Simulation summary

KPH [P1]
functional: PBEsol
lattice parameter a: 4.886 Å
unit-cell parameter b: 5.683 Å
c-axis lattice parameter: 5.985 Å
density: 1.644 g/cm3
⟨d_NN⟩: 1.855 Å
mean nearest-neighbor distance d_NN(P): 1.464 Å

IrCoPbO6 [P312], neutral point defect Cu_i, 27-atom cell
functional: r2SCAN
DOS spin polarization near E_F: -12.39 %
total magnetic moment per cell: 5.356 μ_B
maximum local spin moment: 0.646 μ_B